TaNb3AsP3 (space group Cm, No. 8), +2% biaxial strain parallel to (001) by DFT-PBEsol => a-axis lattice constant 12.09 Å, b lattice parameter 3.419 Å, lattice constant c 6.589 Å, density ρ 7.989 g/cm³, average nearest-neighbor distance 2.537 Å, minimum first-shell coordination distance d_min of Ta 2.527 Å
Cd5ZnS6 (space group R3, No. 146), -3% biaxial strain parallel to (0001) by MACE-MPA-0 (machine-learned potential) => elastic strain energy 13.86 meV per atom, average in-plane stress (tensile positive) -3.026 GPa
WZrS3Se (space group P3m1, No. 156) by r2SCAN+rVV10 => electronic density of states near the Fermi level (within about 0.2 eV) 0.267 states/eV per atom
InGa3O6 (space group R3, No. 146), +2% biaxial strain parallel to (0001) by DFT (LDA) => lattice strain Δd/d0 of the (0001) planes -1.666 %
WS3 (tungsten trisulfide) (space group P6/mmm, No. 191), at 2 gigapascals by DFT-PBEsol => a-axis lattice constant 8.947 Å, lattice constant c 4.604 Å, density ρ 4.371 g/cm³, average nearest-neighbor distance 2.308 Å, minimum first-shell coordination distance d_min of S 2.302 Å, maximum first-shell S–neighbour separation r_max 2.314 Å
BaHf2W2S6 (space group P4/mmm, No. 123) by PET-OMAD-S (machine-learned potential) => formation enthalpy -1.09 eV per atom
Mg3Y2As4 (space group P-43m, No. 215) by DFT-r2SCAN => formation enthalpy -0.94 eV per atom
Fe2Co3Pt3 (space group P4mm) by PET-OMat-S (machine-learned potential) => atomic volume 13.0 A^3/atom